formula  symmetry  case  functional  remark  result  experimental value
tetragonal MgLa2Ni3Sb4  P-4m2  neutral magnesium-on-antimony antisite (site 3 of 3), 30-site supercell, all Δμ = 0 relative to the elemental phases  PET-OMat-S (machine-learned potential)  -  ΔEf 1.94 eV  -
tetragonal BaSrZn2  P4/mmm  neutral oxygen interstitial, supercell of 32 atoms  r2SCAN  -  electronic density of states near the Fermi level (within about 0.4 eV) 0.733 states/eV per atom  -
Sc2Ag3Ga2  Cmmm  (110) surface, 12.0 Å film  HSE06  doubtful: it includes the strain energy of another functional's geometry  γ_surf 1.11 J m-2  -
triclinic InGeBr3  P-1  neutral indium vacancy, supercell of 30 atoms  PBEsol  -  mean radial displacement of the defect's first coordination shell (positive outward) 0.034 Å; greatest distance moved by any host atom 0.202 Å  -
rock-salt YBi  -  -  PBEsol  -  bulk modulus 60 GPa  -
tetragonal La2RuAgC  P4/mmm  -  r2SCAN  -  electronic density of states near the Fermi level (within about 0.4 eV) 0.493 states/eV per atom  -
monoclinic CrTe2I  C2/m  -  MACE-MPA-0+D3(BJ) (machine-learned potential)  doubtful: it relaxed to a cell whose proportions differ from the given one's by over 8%; without LO-TO splitting  highest optical phonon frequency at Γ 234 cm^-1  -
MgMnVP2O8F2  P-1  neutral V interstitial, 30-atom cell, from the pure elements  r2SCAN  -  ΔEf -2.84 eV  -
LaCrF6  Fm-3m  neutral Cu interstitial, 32-atom cell, from the pure elements  PBEsol  doubtful  ΔEf 3.84 eV  -
(11-20)-oriented rhombohedral Sr2LaRh surface  R3m  4.1 Å thin film  N12  doubtful: the cells may differ in a second way, such as a distortion that only some of them made, so their differences needn't come from the stated change  work function Φ 2.09 eV  -
(110)-oriented L21 MnCo2Al surface  -  6.0 Å thin film  HSE06  doubtful: it includes the strain energy of another functional's geometry  γ_surf 1.78 J m-2  -
Rh2ZnGe  Fm-3m  -  r2SCAN  -  electronic density of states near the Fermi level (within about 0.4 eV) 0.477 states/eV per atom  -
Sc2Ru3In  Cmmm  -  r2SCAN  -  a 4.444 Å; b-axis lattice constant 13.52 Å; c-axis lattice parameter 3.258 Å  -
(100)-oriented tetragonal BaPt2Al2 surface  P4/nmm  4.4 Å thin film  rev-vdW-DF2  -  electronic density of states near the Fermi level (within about 0.2 eV) 0.397 states/eV per atom  -
(100)-oriented tetragonal AgHg2AlSe4 surface  I-42m  15.0 Å thin film  HSE06  -  average distance from each atom to its closest neighbor 2.465 Å; height difference between the highest and lowest nuclei in the film 15.47 Å; separation of the closest pair of atoms 2.359 Å  -
LiBa5Nb4O15  R-3m  S substituting for O (site 1 of 3), 1 in 15  SevenNet-0 (machine-learned potential)  -  substitution energy 3.02 eV  -
(010)-oriented orthorhombic LaO2 surface  Amm2  5.6 Å thin film  r2SCAN  -  electron affinity 2.22 eV  -
(100)-oriented orthorhombic In4GaP4As surface  Imm2  4.1 Å thin film  r²SCAN+D3(BJ)  -  calculated bandgap energy 1.51 eV  -
(100)-oriented tetragonal YNbSn surface  P4/nmm  10.4 Å thin film  r²SCAN+rVV10  -  γ_surf 1.73 J m-2  -
orthorhombic InGaAl3N5  Imm2  neutral indium-on-aluminum antisite (site 1 of 3), 50-site supercell, all Δμ = 0 relative to the elemental phases  r2SCAN  -  ΔEf 3.31 eV  -
(100)-oriented tetragonal PrCoGe3 surface  I4mm  4.2 Å thin film  PBEsol+DMFT  4f levels left out  calculated bandgap energy 0.00 eV  -
(11-20)-oriented hexagonal HfAuAl surface  P63/mmc  8.9 Å thin film  SCAN+rVV10  -  calculated bandgap energy 0.00 eV  -
chalcopyrite MgSiP2  I-42d  nickel substitutional on magnesium, 1 of 8 replaced  PBEsol+DMFT  -  largest local d moment surviving at long times in the paramagnet 0.143 Bohr magnetons; largest equal-time local magnetic moment of any d shell 0.919 Bohr magnetons  -
trigonal Cs2LiCrBr6  P-3m1  -  mBEEF  -  largest local magnetic moment (spin contribution) 3.090 Bohr magnetons  -
cubic Sb5Se8  F-43m  chlorine substitutional on selenium (3-fold site), 1 of 32 replaced  PBEsol  -  electronic density of states near the Fermi level (within about 0.4 eV) 0.270 states/eV per atom  -
A-site-ordered perovskite CaMn3V4O12  -  -  r2SCAN  -  a 7.374 Å  a = 7.407 Å (cubic AA'3B4O12-type perovskite)
cubic CmO2  Fm-3m  tantalum substitutional on Cm, 1 of 8 replaced  LDA+U  doubtful  electronic density of states near the Fermi level (within about 0.4 eV) 0.464 states/eV per atom; spin polarization near the Fermi level 99.19 %  -
(11-20)-oriented rhombohedral Cr2ZnC surface  R-3m  4.2 Å thin film  PBEsol+DMFT  -  largest local d moment surviving at long times in the paramagnet 3.502 Bohr magnetons; largest equal-time local magnetic moment of any d shell 3.729 Bohr magnetons  -
Ti4Fe  I4/m  (100) surface, 10.6 Å film  OFR2  doubtful: it includes the strain energy of another functional's geometry  γ_surf 2.39 J m-2  -
tetragonal CdSiAs2  P-4m2  neutral arsenic vacancy, supercell of 32 atoms  r²SCAN+SOC  -  electronic density of states near the Fermi level (within about 0.4 eV) 0.188 states/eV per atom  -
Mg6IrZn  I4/mmm  -  PBEsol  -  bulk modulus 57 GPa  -
tetragonal HfPt2Si2  I4/mmm  -  HSE06  -  calculated bandgap energy 0.00 eV  -